{"compound": "B2 TiPt", "space_group": "Pm-3m", "method": "PET-OMat-S (machine-learned potential)", "elastic constant C11 [GPa]": 158.8, "elastic constant C12 [GPa]": 188.4, "elastic constant C44 [GPa]": 43.91}
{"compound": "Fe3GaP", "space_group": "Pm-3m", "method": "PET-OMat-S (machine-learned potential)", "elastic constant C11 [GPa]": 243.4, "elastic constant C12 [GPa]": -1.47, "elastic constant C44 [GPa]": -10.27}